[PET-OMat-S (machine-learned potential)] cobalt monosilicide (P63/mmc): E_form = 0.07 eV per atom [observed: CoSi (P213): formation enthalpy = -100.8 kJ/mol (298 K)]
[rev-vdW-DF2] bismuth niobium telluride BiNbTe4 (P21/m), pressure: 1 GPa: mean atomic volume = 30.4 Å³ per atom
[PBE+D3(BJ)] W2TiReS8 (P3m1), -2% uniaxial strain along [11-20]: mean atomic volume = 17.3 Å³ per atom
[r2SCAN+D3(BJ)] ReSSe (R3m): average Fermi velocity = 2.280 10⁵ m/s
[GGA-PBEsol] CaRuO3 (Pnma): theoretical VBM–CBM gap = 0.00 eV [observed: band gap = 0 eV (a metal, no gap)]
[GGA-PBE] Sr2TaSnO6 (P4/mmm), at 2.5 GPa: mean atomic volume = 13.9 Å³ per atom
[GGA-PBE] Ni4Si3Ge (Pm): cell length a = 5.256 Å, unit-cell parameter b = 3.372 Å, lattice constant c = 5.695 Å, ρ_calc = 6.444 g/cm3, ⟨dNN⟩ = 2.304 Å, ∠(a, c) of the conventional cell = 90.04 deg
[DFT-LDA] ordered In0.25Ga0.75Se0.75S0.25 (P3m1), (0001) biaxial strain, ε = +1.2%: hole effective mass (harmonic mean over directions) = 0.117 mₑ